First-principles data

Within r2SCAN, Ca4ZnSi7 (space group P-6m2) is found to have an energy of formation of -0.42 eV per atom.

Within r2SCAN, Li11Pt2Au2 (space group P4/mmm) is found to have an energy of formation of -0.39 eV per atom.